Simulation summary

NbTaO4 in P21/c, at 4 GPa by DFT-PBE → calculated band gap 0.00 eV